DFT results

- wurtzite AlN (P63mc), Sc on Al's site next to interstitial H, net spin 0 μB at charge +1 and 1 μB at charge 0, in a metastable form at charge 0: r²SCAN (remark: one charge is never the lowest (negative U); this method missed its lab check) (+/0) charge transition level above the VBM 4.21 eV, donor ionization energy (+/0) 0.69 eV
- B1 PbS, H interstitial: DD-RSH-CAM + a hydrogenic model with r2SCAN's band mass (remark: spin-orbit coupling matters here, and is left out; this method missed its lab check) (+/0) charge transition level above the VBM 0.59 eV, donor ionization energy (+/0) 0.00 eV
- Al₃GaP₄ (P4̄3m), substitutional Ir impurity at the Al site, an ordered alloy: r2SCAN with HSE06 band edges (remark: spin-orbit coupling matters here, and is left out; less sure for a partly filled d or f shell) (2+/+) charge transition level above the VBM 0.43 eV, (2+/+) charge transition level below the CBM 1.87 eV, (+/0) charge transition level above the VBM 1.02 eV, donor ionization energy (+/0) 1.29 eV, acceptor ionization energy (0/−) 1.56 eV, (0/−) charge transition level below the CBM 0.75 eV
- zinc blende AsGa, Mo interstitial, net spin 2 μB at charge +2 and 1 μB at charge +1: HISS (remark: this method missed its lab check) (2+/+) charge transition level above the VBM 0.54 eV, (2+/+) charge transition level below the CBM 1.17 eV
- Al₂AsSb (P4̄m2), P interstitial, an ordered alloy: r2SCAN+rVV10 with HSE06 band edges (remark: a lower state may be missing; spin-orbit coupling matters here, and is left out) (+/0) charge transition level above the VBM 0.40 eV, donor ionization energy (+/0) 0.93 eV, acceptor ionization energy (0/−) 0.78 eV, (0/−) charge transition level below the CBM 0.55 eV
- Si-I, Fe-C pair (Feᵢ–C_{Si}), net spin 3 μB at charge +1 and 2 μB at charge 0, in a metastable form at charge +1: HISS (remark: the pair isn't bound at some charges; this method missed its lab check) (+/0) charge transition level above the VBM 1.12 eV, donor ionization energy (+/0) 0.30 eV
- m-O₂Zr, substitutional La impurity at the Zr site, net spin 3 μB at charge +2 and 2 μB at charge +1: HISS (remark: the same atoms are lower as another defect; the host itself traps this carrier about as well; this method missed its lab check) (2+/+) charge transition level above the VBM 0.85 eV, (2+/+) charge transition level below the CBM 5.29 eV
- S₃SeZn₄ (P4̄3m), substitutional Cu impurity at the Zn site, an ordered alloy: HSE06 (remark: less sure for a partly filled d or f shell; the host's gap may be too narrow; this method missed its lab check) acceptor ionization energy (0/−) 0.96 eV, (0/−) charge transition level below the CBM 2.07 eV
- CuAu-I ordered InGaAs2 (P-4m2), Zn on Ga's site next to a vacancy of As, an ordered alloy, in its lowest form at each charge: HSE06 (remark: not checked against measurements) (2+/0) charge transition level above the VBM 0.07 eV, pressure dependence of the (+2/0) level above E_V, d(E_T − E_V)/dP -110 meV/GPa, pressure coefficient of E_C − ε(+2/0) 214 meV/GPa
- GaAlSb2 (P-4m2), interstitial W, an ordered alloy: r2SCAN+rVV10 with HSE06 band edges (remark: a lower state may be missing; spin-orbit coupling matters here, and is left out; less sure for a partly filled d or f shell; a charge may not be stable) (2+/+) charge transition level above the VBM 0.13 eV, (2+/+) charge transition level below the CBM 0.96 eV
- an extra Ga atom in amorphous La2Si2O7, mean over cells' lowest sites: r2SCAN+rVV10 on r2SCAN geometries (remark: not checked against measurements; a learned potential made the glass) (3+/+) charge transition level above the VBM 2.81 eV, (+/0) charge transition level above the VBM 3.83 eV
- InGaZnO4 (P2/m), N on O's site next to a vacancy of Zn, with its cations ordered, on the O site with 2 Ga + 2 Zn neighbours at a mean 2.03 Å, net spin 0 μB at charge -1 and 1 μB at charge -2, in a metastable form at charge -1: DD-r2SCAN (remark: one charge is never the lowest (negative U); a lower electronic state was found) (−/2−) charge transition level above the VBM 1.09 eV, (−/2−) charge transition level below the CBM 2.99 eV
- wurtzite OZn (P6₃mc), vacancy-In pair (V_{O}–In_{Zn}), in its lowest form at each charge: r²SCAN (remark: the pair may not be bound; its two charges lie on unlike sites or axes; one charge would lose its carrier to a band; not checked against measurements) (3+/+) charge transition level above the VBM -0.18 eV, pressure dependence of the (+3/+1) level above E_V, d(E_T − E_V)/dP -74 meV/GPa, pressure coefficient of E_C − ε(+3/+1) 84 meV/GPa
- Al₃N₄Y (Cm), substitutional Bi impurity at the Y site, an ordered alloy: r2SCAN with HSE06 band edges (remark: spin-orbit coupling matters here, and is left out; a charge may not be stable; the host's gap may be too narrow) acceptor ionization energy (0/−) 3.69 eV, (0/−) charge transition level below the CBM 0.02 eV
- cubic O₃Sc₂ (Ia3̄), substitutional Mn impurity at the Sc site, on the 8a site with 6 O neighbours at a mean 2.12 Å: r2SCAN with HSE06 band edges (remark: less sure for a partly filled d or f shell; the host's gap may be too narrow; this method missed its lab check) (+/0) charge transition level above the VBM 2.66 eV, donor ionization energy (+/0) 3.03 eV, acceptor ionization energy (0/−) 3.28 eV, (0/−) charge transition level below the CBM 2.42 eV
- alpha-MoO₃ (Pnma), substitutional Au impurity at the Mo site: r2SCAN+rVV10 with HSE06 band edges (remark: spin-orbit coupling matters here, and is left out; less sure for a partly filled d or f shell; a charge may not be stable; the carriers may be the host's own; the host's gap is unsure) (3−/4−) charge transition level above the VBM 2.96 eV, (3−/4−) charge transition level below the CBM 0.29 eV
- MgO (Fm-3m), Pt on Mg's site, net spin 0 μB at charge +2 and 1 μB at charge +1: DD-r2SCAN (2+/+) charge transition level above the VBM 3.61 eV, (2+/+) charge transition level below the CBM 5.02 eV
- wurtzite GaN (P6₃mc), Fe-B pair (Fe_{Ga}–B_{Ga}), net spin 5 μB at charge 0 and 4 μB at charge -1: r²SCAN (remark: this method missed its lab check) acceptor ionization energy (0/−) 2.32 eV, (0/−) charge transition level below the CBM 0.04 eV
- HfZrO4 (Pc), Rh on Hf's site, net spin 1 μB at charge -4 and 0 μB at charge -5, in a metastable form at charge -5: HISS (remark: it has rearranged away from the named sites; one charge is never the lowest (negative U); this method missed its lab check) (4−/5−) charge transition level above the VBM 6.02 eV, (4−/5−) charge transition level below the CBM 0.47 eV
- BiSbTe₃ (P2/m), Si interstitial, an ordered alloy: r2SCAN+rVV10 with HSE06 band edges (remark: an unsure finite-size correction; a lower state may be missing; spin-orbit coupling matters here, and is left out; this method missed its lab check) (4+/2+) charge transition level above the VBM 0.35 eV, (4+/2+) charge transition level below the CBM 0.26 eV
- S site substituted by CO in free-standing 2D 1T-HfS₂: rev-vdW-DF2 (remark: one charge is never the lowest in HSE06 (negative U); such values missed their lab check) (2+/+) charge transition level above the VBM 0.59 eV, (2+/+) charge transition level below the CBM 0.63 eV, ε(+2/+1) vs. vacuum -5.93 eV
- β-Ga₂O₃, vacancy-Zr pair (V_{Ga}–Zr_{Ga}), on the Ga site with 4 O neighbours at a mean 1.84 Å and the Ga site with 4 O neighbours at a mean 1.84 Å, net spin 2 μB at charge +2 and 1 μB at charge +1: HSE06 (remark: the same atoms are lower as another defect; one charge is never the lowest (negative U); the pair isn't bound at some charges) (2+/+) charge transition level above the VBM 1.22 eV, (2+/+) charge transition level below the CBM 2.99 eV
- monoclinic As₂Se₃, substitutional K impurity at the As site, on the 4e site with 3 Se neighbours at a mean 2.42 Å: HSE06 (0/2−) charge transition level above the VBM 1.43 eV, (0/2−) charge transition level below the CBM 0.61 eV
- CdMg₃Te₄ (P4̄3m), substitutional Nb impurity at the Mg site, an ordered alloy: HSE06 (remark: spin-orbit coupling matters here, and is left out; less sure for a partly filled d or f shell; the host's gap may be too narrow) (+/0) charge transition level above the VBM 1.87 eV, donor ionization energy (+/0) 0.88 eV